First-principles data

We ran hybrid DFT (HSE06) on K2 Na2 Te4 Ti1 [C222] (-1% (100) biaxial strain) and found that its largest Na–ligand distance in the first coordination shell is 3.030 angstrom and its perpendicular strain ε⊥ along the (100) normal is 0.488 %.